Calculations on Ac2O3 (R-3c) with hybrid DFT (HSE06) yield a calculated band gap Eg of 4.3 eV.